r2SCAN predicts that CuAlCr4Se8 in F-43m, cubic has a nearest neighbours (Al–Se) of 2.41 Å, a nearest neighbours (Cu–Se) of 2.41 Å and a nearest neighbours (Cr–Se) of 2.50 Å.
r2SCAN predicts that BaPd2S4 in P21/m, monoclinic has a nearest neighbours (S–S) of 2.09 Å, a nearest neighbours (Pd–S) of 2.33 Å and a nearest neighbours (Ba–S) of 3.18 Å.
r2SCAN gives EuCuSF in P4/nmm, tetragonal a nearest neighbours (Cu–S) of 2.41 Å and a nearest neighbours (Eu–F) of 2.46 Å.
r2SCAN gives BaPtO3 in P63mc, hexagonal a nearest neighbours (Pt–O) of 2.03 Å and a nearest neighbours (Ba–O) of 2.76 Å.
r2SCAN predicts that Cu3CrS4 in P-43m, cubic has a nearest neighbours (Cr–S) of 2.19 Å and a nearest neighbours (Cu–S) of 2.29 Å.
r2SCAN predicts that SrSiF6 in R-3m, rhombohedral has a nearest neighbours (Si–F) of 1.69 Å and a nearest neighbours (Sr–F) of 2.66 Å.
r2SCAN predicts that ordered Hf0.875Zr0.125O2 in P-1, triclinic has a nearest neighbours (Hf–O) of 2.04 Å and a nearest neighbours (Zr–O) of 2.05 Å.
r2SCAN gives Sc5C in R-3m, rhombohedral a nearest neighbours (Sc–C) of 2.28 Å and a nearest neighbours (Sc–Sc) of 3.11 Å.